Simulation summary

Task: estimate the DFT (r2SCAN) result for Cd4Sn2S3Te3 (space group P3m1).
Answer: density of states within about 0.4 eV of the Fermi level 0.155 states/eV per atom

Task: estimate the rev-vdW-DF2 result for TaWS2Te2 (space group No. 156) ((0001)-plane biaxial strain: -2.4%) (remark: doubtful: the average over energy may be far from the value at the Fermi level itself, and can even change the other way).
Answer: density of states within about 0.4 eV of the Fermi level 0.525 states/eV per atom

Q: What does DFT (LDA) give for Hf3TaS2Te5Se (space group No. 6)?
A: The density of states within about 0.4 eV of the Fermi level is 0.409 states/eV per atom.

Q: What does HSE06+D3(BJ) give for PtSn2Nb2S10 (space group P-3m1) (at 6 GPa)?
A: The density of states within about 0.4 eV of the Fermi level is 0.198 states/eV per atom.

Q: What does MS2 give for W2MoTiTe8 (space group No. 156)?
A: The density of states within about 0.4 eV of the Fermi level is 0.266 states/eV per atom.

Q: What does AM05 give for V5Ni (space group P63/mmc)?
A: The density of states within about 0.4 eV of the Fermi level is 1.196 states/eV per atom.

Task: estimate the DFT-PBEsol result for LaPd3 (space group No. 194).
Answer: density of states within about 0.4 eV of the Fermi level 0.457 states/eV per atom

Task: estimate the DFT-PBEsol result for La2CoIn8 (space group No. 123).
Answer: density of states within about 0.4 eV of the Fermi level 0.477 states/eV per atom, shear modulus (Hill average) 38.28 GPa, Young's modulus (Hill average) 96.41 GPa, elastic constant C11 118.4 GPa, elastic constant C12 41.50 GPa and elastic constant C13 40.97 GPa

Q: What does LDA (VWN) give for Mn2RuGa3 (space group No. 123)?
A: The density of states within about 0.4 eV of the Fermi level is 0.798 states/eV per atom and the largest spin moment on one atom is 2.631 μB.

Q: What does DFT (LDA) give for Ti2TaMoC3 (space group No. 1)?
A: The density of states within about 0.4 eV of the Fermi level is 0.419 states/eV per atom.

Task: estimate the mBEEF result for Sr2ZrPdO6 (space group No. 123) (P4/mmm-ordered, unlike-pair fraction 67%).
Answer: density of states within about 0.4 eV of the Fermi level 0.371 states/eV per atom

Task: estimate the TM result for VSn2PtS8 (space group P-3m1) (on the lattice of VSn2PtSe8).
Answer: density of states within about 0.4 eV of the Fermi level 0.306 states/eV per atom, spin polarisation near the Fermi level 75.26 % and largest spin moment on one atom 1.434 μB